With DFT-PBE, we obtain for an atomically thin sheet of SnMoSe4 a cell length a of 3.443 Å, a length of lattice vector b of 6.689 Å, an average nearest-neighbor distance ⟨d_NN⟩ of 2.592 Å, a thickness between the outermost atoms of 3.359 Å, a shortest Se–X distance (X in the first shell) of 2.528 Å and a maximum first-shell bond length around selenium of 2.844 Å.

With DFT-PBEsol, we obtain for HfZr2O6 (space group I4/mmm) (under 6 GPa) a cell length a of 3.546 Å, a c of 15.04 Å, a crystallographic density D_x of 8.023 g cm⁻³, an average nearest-neighbor distance ⟨d_NN⟩ of 2.168 Å, a shortest Zr–X distance (X in the first shell) of 2.174 Å and a maximum first-shell bond length around zirconium of 2.176 Å.